Calculated properties

| crystal | symmetry | case | lab value | method | remark | theoretical band gap by G0W0 [eV] |
|---|---|---|---|---|---|---|
| Cs3BS3 | R-3c | - | - | G0W0 from r²SCAN | - | 4.14 |
| Sc2Al2Si11C11O6 | P3m1 | - | - | G0W0 from r²SCAN | - | 2.94 |
| Li3Ba3LaSm2O9 | C222_1 | - | - | G0W0 from r²SCAN | 4f levels left out | 5.02 |
| BiVMoO7 | P-1 | - | - | G0W0 from r²SCAN | - | 3.03 |
| K3Ir2H9 | R-3c | - | - | G0W0 from r²SCAN | - | 4.77 |
| V2W3O14 | Pmmn | - | - | G0W0 from r²SCAN | - | 2.16 |
| ZnSbO3F | Immm | - | - | G0W0 from r²SCAN | - | 3.70 |
| RbSc3Ta2W2O16 | P2/c | - | - | G0W0 from r²SCAN | - | 5.44 |
| Sr2SF2 | P-3m1 | - | - | G0W0 from r²SCAN | - | 5.50 |
| beta-Si3N4 | - | - | Si3N4 (amorphous): band gap = 5.0 eV (approximate value) | G0W0 from r²SCAN | - | 6.76 |
| BaMg3CrO4(PO4)2 | P-3 | - | - | G0W0 from r²SCAN | - | 5.33 |
| CsMgScSe2S | P2_1/m | - | - | G0W0 from r²SCAN | - | 3.80 |
| LaAcN2 | Pna21 | - | - | G0W0 from r²SCAN | - | 1.58 |
| trirutile Al2TeO6 | - | - | - | G0W0 from r²SCAN | - | 5.36 |
| xenotime-type HoAsO4 | - | - | - | G0W0 from r²SCAN | 4f levels left out | 7.23 |
| K2SrO2 | P-3m1 | - | - | G0W0 from r²SCAN | - | 3.90 |
| RbY3F10 | Fm-3m | - | - | G0W0 from r²SCAN | - | 11.26 |
| SnSiS3 | P1 | - | - | G0W0 from r²SCAN | - | 2.99 |
| GaAl2Se2S2 | P-3m1 | - | - | G0W0 from r²SCAN | - | 2.98 |
| B3 BeTe | - | - | band gap = 2.8 eV (zinc blende, 300 K, indirect, optical reflection) | G0W0 from r²SCAN | - | 3.23 |
| LiPtAsS2 | P2_1 | against: InP | - | G0W0 from r²SCAN | - | 2.56 |
| InSiAsO6 | P312 | - | - | G0W0 from r²SCAN | - | 5.49 |
| Sc2Cr3O12 | R-3 | - | - | G0W0 from r²SCAN | - | 4.57 |
| ordered PbZr0.75Ti0.25O3 | I4mm | - | - | G0W0 from r²SCAN | - | 3.79 |